Task: estimate the r2SCAN ΔSCF on r2SCAN+rVV10 geometries result for a surface Cu atom (bonded to 12 Cu; 1.7 Å below the surface's top heavy atom; one of 16 alike) of clean (100) surface of copper.
Answer: Cu 2p3/2 binding energy (referenced to the Fermi level, calibrated to one measured line) 932.76 eV, Cu 2p3/2 BE shift from the substrate signal -0.04 eV, initial-state contribution to the Cu 2p3/2 core-level shift relative to the substrate peak -0.04 eV and final-state (screening) contribution to the Cu 2p3/2 binding energy shift from the substrate line 0.00 eV